Calculated properties

Task: estimate the r2SCAN+D3(BJ) result for an ultrathin sheet of LaFI2.
Answer: IP 6.78 eV

Q: What does r2SCAN+D3(BJ) give for a sheet of GaTeSiAs (two layers, parallel, Te over Si) (remark: doubtful)?
A: The IP is 5.54 eV.

Q: What does r2SCAN+D3(BJ) give for an ultrathin sheet of PbZnSeTe (two layers, turned 180°, Se over Te) (remark: doubtful)?
A: The IP is 5.60 eV.

Q: What does rVV10 give for a sheet of SiS2?
A: The IP is 6.62 eV.

Task: estimate the TASK result for an ultrathin sheet of Sb2S2Te (two layers, parallel, S over Sb).
Answer: IP 5.97 eV

Q: What does LAK give for a sheet of CrSCl (two layers, turned 180°, Cl over Cr) (remark: doubtful)?
A: The IP is 7.21 eV.

Task: estimate the sX-LDA result for a sheet of Pb2Bi2S5 (two layers, turned 180°, S over a deeper S) (remark: doubtful: the run may have ended in a false, metastable or unconverged electronic or spin state).
Answer: IP 6.56 eV

Task: estimate the r2SCAN+rVV10 result for an ultrathin sheet of Ca2In2S5.
Answer: IP 5.90 eV

Task: estimate the rVV10 result for an ultrathin sheet of nickel(IV) oxide (two layers, parallel, O over Ni).
Answer: IP 8.16 eV

Q: What does rVV10 give for a sheet of LuOBr (two layers, turned 180°, Br over O)?
A: The IP is 7.15 eV.

Task: estimate the N12-SX result for a sheet of Sc2Se3 (two layers, parallel, Se over a deeper Se).
Answer: IP 6.79 eV

Q: What does LDA give for an ultrathin sheet of In2SeS (two layers, parallel, S over In) (remark: doubtful)?
A: The IP is 5.81 eV.